{"compound": "GaLiK2As2", "space_group": "No. 64", "system": "substitutional Cd on the Ga site, 1 out of 4", "method": "r2SCAN", "substitution energy E_sub [eV]": 0.92}
{"compound": "MnFrBr3", "space_group": "No. 194", "system": "substitutional Te on the Br site, 1 out of 18", "method": "PBEsol", "remark": "not the ground state", "substitution energy E_sub [eV]": 2.16}
{"compound": "HfTiVSe6", "space_group": "Cm", "method": "r2SCAN+D3(BJ)", "atomic volume [Å³ per atom]": 22.5}
{"compound": "Y4Zn3Ga", "space_group": "R-3m", "method": "PBEsol", "formation enthalpy [eV/atom]": -0.44}
{"compound": "Ti4Si2CdSb5", "space_group": "No. 38", "system": "intermediate defect pair", "method": "LDA", "electronic density of states near the Fermi level (within about 0.4 eV) [states/eV per atom]": 0.589}
{"compound": "AlTa2HfC4", "space_group": "No. 1", "method": "LDA", "electronic density of states near the Fermi level (within about 0.4 eV) [states/eV per atom]": 0.188}
{"compound": "Al2CoIr", "space_group": "No. 123", "system": "(110) slab, 6.2 Å thick film", "method": "r2SCAN", "electronic density of states near the Fermi level (within about 0.2 eV) [states/eV per atom]": 0.482, "electron spin polarization in an energy window around EF [%]": -15.71, "maximum local spin moment [μB]": 1.183}
{"compound": "ordered Zn0.375Cd0.625S", "space_group": "No. 6", "method": "SevenNet-l3i5 (machine-learned potential)", "formation enthalpy [eV/atom]": -0.70}